r2SCAN+rVV10 predicts that layered hexagonal (held flat) GaN with As on 8.33% of the anion sites (Ga48N44As4 supercell, cell shape and volume relaxed to zero stress) has a CN_eff(Ga) of 2.9, a mean bond length at Ga sites of 1.918 Å, a CN_eff(N) of 3.1, a mean bond length at N sites of 1.909 Å, a CN_eff(As) of 4.6 and a mean bond length at As sites of 2.319 Å.
r2SCAN+rVV10 predicts that zinc blende GaN co-doped with 25% Mg and 25% Hf on the cation sites (fully relaxed Ga24Mg12Hf12N48 supercell, one special quasi-random structure) has a CN_eff(Ga) of 3.9, a mean bond length at Ga sites of 1.963 Å, a CN_eff(Hf) of 4.0, a mean bond length at Hf sites of 2.042 Å, a CN_eff(Mg) of 3.9 and a mean bond length at Mg sites of 2.074 Å.
r2SCAN+rVV10 gives wurtzite GaN alloyed with B at 2.08% of the cation sites (fully relaxed Ga47BN48 supercell, one special quasi-random structure) a CN_eff(Ga) of 4.0, a mean bond length at Ga sites of 1.942 Å, a CN_eff(B) of 4.0, a mean bond length at B sites of 1.660 Å, a CN_eff(N) of 3.9 and a mean bond length at N sites of 1.930 Å.
r2SCAN+rVV10 predicts that wurtzite GaN with 16.7% Mg and 16.7% Si on the cation sublattice ((0001) film, in-plane biaxial strain +2%, a single quasi-random Ga32Mg8Si8N48 configuration) has a CN_eff(Ga) of 3.9, a mean bond length at Ga sites of 1.955 Å, a CN_eff(Mg) of 3.9, a mean bond length at Mg sites of 2.059 Å, a CN_eff(Si) of 3.9 and a mean bond length at Si sites of 1.785 Å.
r2SCAN+rVV10 gives layered hexagonal (held flat) GaN with Zn on 6.25% of the cation sites and Mo on 2.08% of the cation sites (stress-free, one quasi-random Ga44Zn3MoN48 cell) a CN_eff(Ga) of 3.5, a mean bond length at Ga sites of 1.938 Å, a CN_eff(Zn) of 3.3, a mean bond length at Zn sites of 1.987 Å, a CN_eff(Mo) of 3.7 and a mean bond length at Mo sites of 1.882 Å.
r2SCAN+rVV10 predicts that layered hexagonal GaN doped with 4.17 cat% B, held flat (pinned to the wurtzite polymorph's (0001) surface mesh, biaxial in-plane strain of +1%, cation disorder from a single Ga46B2N48 SQS) has a CN_eff(Ga) of 3.2, a mean bond length at Ga sites of 1.869 Å, a CN_eff(B) of 3.0, a mean bond length at B sites of 1.495 Å, a CN_eff(N) of 2.9 and a mean bond length at N sites of 1.823 Å.
r2SCAN+rVV10 gives scandium-doped wurtzite GaN (16.7% of cation sites) with dopants filling consecutive basal planes in turn (Ga40Sc8N48 supercell, cell shape and volume relaxed to zero stress) a CN_eff(Ga) of 4.0, a mean bond length at Ga sites of 1.956 Å, a CN_eff(Sc) of 4.0, a mean bond length at Sc sites of 2.044 Å, a CN_eff(N) of 4.0 and a mean bond length at N sites of 1.968 Å.
r2SCAN+rVV10 predicts that Zn-substituted wurtzite GaN, 6.25% on cation sites, with 2.08% of N sites vacant to compensate (fully relaxed Ga45Zn3N47 supercell, one special quasi-random structure) has a CN_eff(Ga) of 3.9, a mean bond length at Ga sites of 1.940 Å, a CN_eff(Zn) of 3.6, a mean bond length at Zn sites of 1.993 Å, a CN_eff(N) of 4.0 and a mean bond length at N sites of 1.943 Å.
r2SCAN+rVV10 gives layered hexagonal Ga0.75Sc0.25N doped with 4.17 cat% B, held flat (fully relaxed Ga34Sc12B2N48 supercell, one special quasi-random structure) a CN_eff(Ga) of 3.6, a mean bond length at Ga sites of 1.956 Å, a CN_eff(Sc) of 4.5, a mean bond length at Sc sites of 2.114 Å, a CN_eff(B) of 3.0 and a mean bond length at B sites of 1.530 Å.
r2SCAN+rVV10 predicts that wurtzite GaN with 8.33% Zn and 8.33% Si on the cation sublattice ((0001) film, in-plane biaxial strain -2%, a single quasi-random Ga40Zn4Si4N48 configuration) has a CN_eff(Ga) of 3.9, a mean bond length at Ga sites of 1.919 Å, a CN_eff(Zn) of 4.0, a mean bond length at Zn sites of 1.987 Å, a CN_eff(Si) of 4.0 and a mean bond length at Si sites of 1.767 Å.
r2SCAN+rVV10 predicts that (Be, Sn) co-doped layered hexagonal GaN with 16.7% Be and 16.7% Sn on the cation sites, layers held flat (fully relaxed Ga32Be8Sn8N48 supercell, one special quasi-random structure) has a CN_eff(Ga) of 3.4, a mean bond length at Ga sites of 1.926 Å, a CN_eff(Be) of 2.9, a mean bond length at Be sites of 1.734 Å, a CN_eff(Sn) of 4.1 and a mean bond length at Sn sites of 2.065 Å.
r2SCAN+rVV10 predicts that Ga-substituted polar orthorhombic Hf0.5Zr0.5O2 with Ga on 12.5% of cation sites and 3.12% of the O sites vacant to compensate it (fully relaxed Hf14Zr14Ga4O62 supercell, one special quasi-random structure) has a CN_eff(Ga) of 5.1, a mean bond length at Ga sites of 1.960 Å, a CN_eff(Hf) of 6.4, a mean bond length at Hf sites of 2.116 Å, a CN_eff(Zr) of 6.4 and a mean bond length at Zr sites of 2.129 Å.
r2SCAN+rVV10 predicts that wurtzite Ga0.75Sc0.25N with Al on 33.3% of the cation sites (stress-free, one quasi-random Ga20Al16Sc12N48 cell) has a CN_eff(Ga) of 4.0, a mean bond length at Ga sites of 1.955 Å, a CN_eff(Al) of 4.0, a mean bond length at Al sites of 1.903 Å, a CN_eff(Sc) of 4.0 and a mean bond length at Sc sites of 2.075 Å.
r2SCAN+rVV10 predicts that P21/c-phase Hf0.5Zr0.5O2 with 3.12% of cation sites La, 3.12% of cation sites Ga and 1.56% of O sites vacant to compensate charge (fully relaxed Hf15Zr15LaGaO63 supercell, one special quasi-random structure) has a CN_eff(Ga) of 5.6, a mean bond length at Ga sites of 2.025 Å, a CN_eff(O) of 3.4 and a mean bond length at O sites of 2.131 Å.
r2SCAN+rVV10 gives sphalerite-type GaN with Gd occupying 8.33% of the cation sublattice (fully relaxed Ga44Gd4N48 supercell, one special quasi-random structure) a CN_eff(Ga) of 4.0, a mean bond length at Ga sites of 1.953 Å, a CN_eff(Gd) of 4.0, a mean bond length at Gd sites of 2.226 Å, a CN_eff(N) of 3.9 and a mean bond length at N sites of 1.961 Å.
r2SCAN+rVV10 predicts that ZB GaN containing zirconium dopants on 18.8% of cation sites and compensating cation vacancies at a site fraction of 6.25% (fully relaxed Ga36Zr9N48 supercell, one special quasi-random structure) has a CN_eff(Ga) of 4.0, a mean bond length at Ga sites of 1.949 Å, a CN_eff(Zr) of 4.0, a mean bond length at Zr sites of 2.085 Å, a CN_eff(N) of 3.6 and a mean bond length at N sites of 1.968 Å.
r2SCAN+rVV10 predicts that Zn/Mo co-doped rocksalt GaN with 12.5% Zn and 4.17% Mo on the cation sites (fully relaxed Ga40Zn6Mo2N48 supercell, one special quasi-random structure) has a CN_eff(Ga) of 5.8, a mean bond length at Ga sites of 2.103 Å, a CN_eff(Zn) of 5.8, a mean bond length at Zn sites of 2.181 Å, a CN_eff(Mo) of 4.6 and a mean bond length at Mo sites of 1.962 Å.
r2SCAN+rVV10 predicts that rock salt GaN with In on 25% of the cation sites (stress-free, one quasi-random Ga36In12N48 cell) has a CN_eff(Ga) of 5.1, a mean bond length at Ga sites of 2.082 Å, a CN_eff(In) of 5.8, a mean bond length at In sites of 2.269 Å, a CN_eff(N) of 5.0 and a mean bond length at N sites of 2.118 Å.
r2SCAN+rVV10 gives rock salt GaN with Zn on 4.17% of the cation sites and Nb on 2.08% of the cation sites (stress-free, one quasi-random Ga45Zn2NbN48 cell) a CN_eff(Ga) of 6.0, a mean bond length at Ga sites of 2.106 Å, a CN_eff(Nb) of 6.0, a mean bond length at Nb sites of 2.097 Å, a CN_eff(Zn) of 6.0 and a mean bond length at Zn sites of 2.191 Å.
r2SCAN+rVV10 predicts that Zn/Ti co-doped rocksalt GaN with 16.7% Zn and 16.7% Ti on the cation sites (fully relaxed Ga32Zn8Ti8N48 supercell, one special quasi-random structure) has a CN_eff(Ga) of 5.9, a mean bond length at Ga sites of 2.107 Å, a CN_eff(Ti) of 5.5, a mean bond length at Ti sites of 2.066 Å, a CN_eff(Zn) of 5.9 and a mean bond length at Zn sites of 2.178 Å.
r2SCAN+rVV10 predicts that wurtzite Ga0.75Sc0.25N alloyed with La at 4.17% of the cation sites (fully relaxed Ga34Sc12La2N48 supercell, one special quasi-random structure) has a CN_eff(Ga) of 4.0, a mean bond length at Ga sites of 1.960 Å, a CN_eff(Sc) of 4.0, a mean bond length at Sc sites of 2.084 Å, a CN_eff(La) of 4.0 and a mean bond length at La sites of 2.326 Å.
r2SCAN+rVV10 predicts that antipolar orthorhombic (Pbca) HfO2 with Ga on 12.5% of the cation sites and Nb on 12.5% of the cation sites (stress-free, one quasi-random Hf24Ga4Nb4O64 cell) has a CN_eff(Ga) of 5.8, a mean bond length at Ga sites of 2.048 Å, a CN_eff(Hf) of 6.8, a mean bond length at Hf sites of 2.127 Å, a CN_eff(Nb) of 6.6 and a mean bond length at Nb sites of 2.044 Å.
r2SCAN+rVV10 predicts that layered hexagonal (flat-constrained) Ga0.75Sc0.25N anion-doped with O on 6.25% of anion sites and charge-compensated by vacancies on 2.08% of cation sites (fully relaxed Ga35Sc12N45O3 supercell, one special quasi-random structure) has a CN_eff(Ga) of 4.0, a mean bond length at Ga sites of 1.983 Å, a CN_eff(Sc) of 4.6, a mean bond length at Sc sites of 2.111 Å, a CN_eff(N) of 4.1 and a mean bond length at N sites of 2.014 Å.
r2SCAN+rVV10 predicts that B3 (zinc blende) GaN containing 12.5 at.% substitutional Ca (cation-site basis) and 4.17% compensating V_N (N-site basis) (fully relaxed Ga42Ca6N46 supercell, one special quasi-random structure) has a CN_eff(Ga) of 3.8, a mean bond length at Ga sites of 1.943 Å, a CN_eff(Ca) of 3.5, a mean bond length at Ca sites of 2.270 Å, a CN_eff(N) of 3.7 and a mean bond length at N sites of 1.952 Å.